Simulation summary

amorphous InGaZnO4, In atom (bonded to 5 O; 3.20 Å from the defect) at an O vacancy holding two H (charge +2; as one H on metal and a hydroxyl; the missing O was bonded to 1 In, 1 Ga and 1 Zn; nearest metals Zn at 1.9 Å, Ga at 2.0 Å, In at 2.5 Å, Ga at 2.7 Å and Ga at 3.1 Å) | r2SCAN (remark: not checked against measurements; a learned potential made the glass; without the cell's charged background, about 0.2 eV higher per unit of positive charge; with the core hole its sign may differ) | In 1s binding energy shift in the initial-state approximation, relative to the In mean in the pristine film 0.65 eV | In 1s binding energy shift in the initial-state approximation, relative to the same atom without the defect -0.08 eV